SevenNet-0 (machine-learned potential) run on MgZnO2 (space group P4/nmm) finished: formation energy = -2.0 eV per atom
DFT-PBEsol run on Hf4C3 (space group R-3m), (10-11) surface plane, 8.5 Å film finished: work function = 4.4 eV
DFT-r2SCAN run on Mn2AuC (space group P63/mmc), neutral Au monovacancy (VAu), 32-atom cell finished: density of states within about 0.4 eV of the Fermi level = 0.393 states/eV per atom, spin polarisation near the Fermi level = -45.61 %, net spin moment of the cell = 45.65 μB, largest spin moment on one atom = 2.947 μB
HSE06+D3(BJ) run on Nb6Si3S3Te2Se (space group P31m) finished: density of states within about 0.4 eV of the Fermi level = 0.276 states/eV per atom
DFT-HSE06 run on Cu4Al (space group P21/m) (remark: doubtful: it includes the strain energy of another functional's geometry) finished: formation energy = -0.2 eV per atom
DFT-r2SCAN run on Ga5Al2P7 (space group R3m), neutral P monovacancy (VP) (site 3 of 7), 42-atom cell, from the pure elements finished: formation energy = 4.0 eV
MS2 run on ZrPt6Ag (space group P4/mmm), neutral Pt monovacancy (VPt) (next to 4 Ag and 8 Pt), 32-atom cell, from the pure elements (remark: doubtful: it includes the strain energy of another functional's geometry) finished: formation energy = 1.8 eV
DFT-PBEsol run on Ti8CuNi2Pt (space group I4/mmm) finished: computed band gap = 0.0 eV
DFT-HSE06 run on L10 VRh, (110) surface plane, 3.8 Å film (remark: doubtful: it includes the strain energy of another functional's geometry) finished: surface energy = 2.7 J/m²
HSE12 run on Mg3RhPt2In3 (space group P-62m), (10-10) surface plane, 6.7 Å film finished: density of states within about 0.2 eV of the Fermi level = 0.372 states/eV per atom
HSE06+BSE run on Sc2CrH6 (space group Fm-3m), (111) surface plane, 3.7 Å film finished: binding energy of the lowest direct exciton = 0.797 eV, energy of the lowest bright exciton = 0.813 eV
MACE-MPA-0 (machine-learned potential) run on Cd2Hg4Zn6Te9Se3 (space group Fmm2) finished: volume = 32 Å³ per atom